DFT results

## HfZrO4 (Pc, #7), substitutional N on the O site, polar orthorhombic phase, alternating Hf/Zr (001) layers, charge state +2, S = 1/2, O site coordinated by 2 Hf and 1 Zr (average distance 2.11 Å), approximately C1 symmetry
r²SCAN on HSE06 geometries results
spin population summed over all Hf atoms: 0.01 electrons
spin population summed over all N atoms: 0.74 electrons
spin population summed over all O atoms: 0.25 electrons
spin population summed over all Zr atoms: 0.00 electrons

## monoclinic HfO2, N–N complex (N_O–N_O), charge state -1, total spin 1/2, O sites with CN = 4 (avg. O–Hf 2.20 Å) and CN = 4 (avg. 2.20 Å), point group ≈ Ci
r²SCAN on HSE06 geometries results
remark: this charge is never the stable one
spin population summed over all Hf atoms: 0.05 electrons
spin population summed over all N atoms: 0.83 electrons
spin population summed over all O atoms: 0.13 electrons

## HfSiO4 (I41/amd), vacancy of Si, charge -3, spin 1/2, about Cs symmetry
PBEsol on HSE06 geometries results
remark: this charge is never the stable one
spin population summed over all Hf atoms: -0.01 electrons
spin population summed over all O atoms: 0.99 electrons
spin population summed over all Si atoms: 0.01 electrons

## Si, interstitial Hf, q = +1, S = 3/2, approximately Td symmetry
DD-PBE0 on HSE06 geometries results
spin population summed over all Hf atoms: 0.69 electrons
spin population summed over all Si atoms: 2.31 electrons